Yb₅Si₃ (10-11) (P6₃/mcm), t_film = 4.8 Å / HISS (remark: doubtful: it includes the strain energy of another functional's geometry) / surface energy γ 0.6 J/m^2
Cs3As (P63cm), Sn substituting for As, 1 in 6 / PBEsol / density of states within about 0.4 eV of the Fermi energy 0.690 states/eV per atom
Nb₃GaC₂ (P6₃/mmc) / r2SCAN+SOC / density of states within about 0.4 eV of the Fermi energy 0.288 states/eV per atom
L12 PtNi₃ (111), t_film = 6.2 Å / PBEsol / magnetization M 0.7 μB/atom